Computed values

CoMn (R-3m), +3.6% shear strain between [11-20] and [0001]
functional: DFT (PBEsol)
mean distance to the nearest neighbour: 2.397 Å
shortest distance from Co to its first shell of neighbours: 2.397 Å
longest distance from Co to its first shell of neighbours: 2.468 Å